Simulation summary

We ran MACE-MPA-0 (machine-learned potential) on ZnTiMoO6 (Cm, No. 8) (remark: without LO-TO splitting) and found that its top zone-centre optical mode is 887 cm-1.